{"formula": "Tl2Ru2O7", "sg": "Fd-3m, cubic", "case": "(110) surface plane", "xc": "r2SCAN meta-GGA", "surface energy γ [J/m^2]": 1.0}